Computed values

* ordered PtGe0.5Sn0.5 (Pmma): PET-OMat-S (machine-learned potential) volume per atom 19 Å³ per atom
* CoCrFe6 (I4/mmm): PBEsol (remark: doubtful) volume per atom 11 Å³ per atom
* BCo6Ga2 (P-62m): r2SCAN (remark: doubtful) volume per atom 11 Å³ per atom
* MgPd6In (P4/mmm): vdW-DF2 volume per atom 18 Å³ per atom